Crystal; Symmetry; Method; Result
Sc6C2O; C2/m; r²SCAN; ρλ along the worst axis 79.1 ×10⁻¹⁶ Ω m²
HfTiN; C2/m; r²SCAN; ρλ along the worst axis 22.2 ×10⁻¹⁶ Ω m²
MnRu5Si4; P4/mmm; r²SCAN; compression modulus 251 GPa
Y2Ru2Sn; Immm; r²SCAN; "imaginary part of the interband dielectric function at 3 eV 15; imaginary part of the interband dielectric function at 5 eV 7.9"
eta-Ta2N3; -; r²SCAN; "Drude plasma energy ħΩ_p 2.63 eV; root-mean-square Fermi velocity 3.18 ×10⁵ m/s; bulk resistivity × electron mean free path 24.0 ×10⁻¹⁶ Ω m²; smallest intraband plasma frequency 1.78 eV; highest plasma frequency ω_p in any direction 3.37 eV; ρλ along the most favorable axis 14.2 ×10⁻¹⁶ Ω m²"
CaMgAu2Zn2; P-3m1; r²SCAN; "minimum Au–Zn interatomic distance 2.58 Å; minimum Mg–Zn interatomic distance 2.92 Å; minimum Ca–Au interatomic distance 3.23 Å"
Sc12Co6Cu; Im-3; r²SCAN; "first-neighbor distance r(Co–Co) 2.14 Å; minimum Sc–Co interatomic distance 2.47 Å; minimum Sc–Cu interatomic distance 3.14 Å"
YCuZn; C2/m; r²SCAN; "spectral extent of optical hyperbolicity 0.00 eV; interband ε_2 averaged over 800–2500 nm 45"
ordered Zr0.75Ti0.25; Cmcm; r²SCAN; "partial DOS of Zr 4d states at E_F per eV and Zr atom 0.65; partial DOS of Ti 3d states at E_F per eV and Ti atom 0.93"
RbGeAs; R3m; r2SCAN+rVV10 shifted to the HSE06 gap; "static index of refraction (electronic only) 3.11; ion-clamped dielectric constant 9.69; refractive index n (λ = 589 nm) 3.64; double refraction at long wavelengths 0.292; optical birefringence at 589 nm 1.242; direct absorption onset at α = 1 μm⁻¹ 0.76 eV"
C8H4IMnO3; P212121; r2SCAN+rVV10; "magnitude of C_Q(I) 2003 MHz; maximum iodine nuclear quadrupole resonance (NQR) frequency 601 MHz"
HfAsTe; Immm; r²SCAN; "G 64.2 GPa; tensile modulus 154 GPa; Poisson ratio (ν) 0.20; calculated density 9.37 g/cc; bulk modulus (K) 84.4 GPa; Ranganathan–Ostoja-Starzewski anisotropy index 0.25"